According to optB88-vdW//rev-vdW-DF2, the surface reaction CH₃CH* → CH₂CH* + H* on the Al-terminated γ-TiAl(110) surface (remark: the same calculation in rev-vdW-DF2 missed its lab check) has an Ea from the adsorbed reactant of 1.08 eV.
According to HSE06 (relaxed in HSE06), the Cl-for-O substitution in amorphous In-Zn oxide with 1 In to every 3 Zn (average over sites) (remark: a learned potential made the glass; not checked against measurements; some sites trap no further electrons; some of its traps are shallow in r2SCAN, and may ionise in a larger cell) has an E_CBM - E(+/−) of -1.27 eV.
According to DFT (r2SCAN), heavily Hf-doped ZnO (P6₃mc) at a doping level of 8.8×10²⁰ cm⁻³ (2.08% of Zn replaced) (periodic arrangement of neutral dopant atoms, cell size and shape as in the undoped r2SCAN bulk) (remark: not checked against measurements) has a spin-orbit correction to the Fermi energy measured from the conduction band minimum of the undoped host with rigid bands at the same electron density of 0.000 eV.
According to ωB97M-V/C-PCM//B3LYP-D4, the reaction H₃PO₄ + Si(OH)₃(OSi(OH)₃) → Si(OH)₃(OP(O)(OH)₂) + Si(OH)₄ in aqueous solution (pure water as a continuum only, non-dissociated solutes at 1 mol/L) (remark: checked against only a few measurements) has a ΔG of reaction (25 °C) of 6.6 kJ mol⁻¹.